Simulation summary

Calculations on N on O's site near the interface of amorphous HfO2 on amorphous InGa3Zn2O8 (1.9 Å into the amorphous HfO2 from interface 1, at a site bonded to 3 Hf + 1 Zn) with HISS (remark: one site in one model; one charge is only metastable; includes a wider rearrangement of the stack; the same calculation in HSE06 missed its lab check) yield an E_t − E_v (+1/0), a-InGa3Zn2O8 of 3.82 eV.